We ran PET-OMat-S (machine-learned potential) on Al3Ga3As2Sb4 (space group No. 21) and found that its compression modulus is 50 GPa.
We ran PET-OMat-S (machine-learned potential) on Mg2CdZn2S5 (space group No. 160) and found that its compression modulus is 58 GPa.
When ordered Ba0.25Sr0.75 (space group No. 225) is calculated with PET-OMAD-S (machine-learned potential), the compression modulus is 10 GPa.
We ran PBEsol on ordered Zr0.5Ti0.5Si (space group No. 31) and found that its compression modulus is 153 GPa.
When Ga2AlAsSb2 (space group No. 156) is calculated with PBEsol, the compression modulus is 57 GPa.
When In2SeS (space group P-6m2) is calculated with MACE-MPA-0+D3(BJ) (machine-learned potential), the compression modulus is 28 GPa.
We ran PBE on Si2SnGe (space group P-4m2) and found that its compression modulus is 62 GPa.
When HfZrBr3Cl5 (space group No. 1) is calculated with PET-MAD-S 1.6+D3(BJ) (machine-learned potential), the compression modulus is 12 GPa.
When Sb2AsPO8 (space group No. 6) is calculated with PBE+D3(BJ), the compression modulus is 38 GPa.
When HfZr2S3 (space group No. 155) is calculated with MACE-MPA-0 (machine-learned potential), the compression modulus is 178 GPa.
We ran PET-OMat-S (machine-learned potential) on TiZrGeSi3 (space group No. 21) and found that its compression modulus is 120 GPa.
We ran PBEsol on CoCuAl (space group I4mm) and found that its compression modulus is 175 GPa.